Formula	Space group	Case	Method	Remark	Formation energy [eV]
MoRe3O12	P4/mmm, No. 123	neutral native rhenium interstitial (Re_i), 32-atom supercell, elemental reference states	AM05	doubtful: it includes the strain energy of another functional's geometry	3.60
pyrite-type silicon diphosphide	Pa-3, No. 205	neutral antisite silicon on the phosphorus sublattice (Si_P), P-rich environment, 24 atoms per supercell	DFT (PBEsol)	-	1.63
Si2CGe	R3m, No. 160	neutral antisite germanium on the carbon sublattice (Ge_C), 28-atom supercell, elemental reference states	MACE-MPA-0 (machine-learned potential)	-	0.22
Zr2PbMgS6	Pm, No. 6	neutral vacancy on the zirconium sublattice (V_Zr), 30-atom supercell, elemental reference states	DFT (PBEsol)	-	4.54